Calculated properties

Crystal & Space group & Case & Functional & Result \\
\hline
VTi$_2$Si$_2$Ge & Cmmm, no. 65 & - & PBEsol & lattice parameter a 3.527 Å; length of lattice vector b 4.270 Å; unit cell dimension c 11.18 Å; theoretical density 5.432 g/cc; avg. NN distance r$_{NN}$ 2.538 Å; Ti–neighbour distance averaged over the 12 closest atoms 2.750 Å \\
thallium trichlorostannate (TlSnCl$_3$) & R$\bar{3}$, no. 148 & indium substituting for tin (InSn), 1 out of 6 & LDA & total spin moment per cell 1 Bohr magnetons; maximum spin magnetic moment on a single atom 0.251 Bohr magnetons \\